DFT results

| Formula | Symmetry | Theory | Remark | Mixing enthalpy with respect to P42/mnm PbO2 and P42/mnm MoO2 [meV per atom] |
|---|---|---|---|---|
| tetragonal Mo1 O4 Pb1 | No. 109 | hybrid DFT (HSE06) | doubtful: it includes the strain energy of another functional's geometry | -142.5 |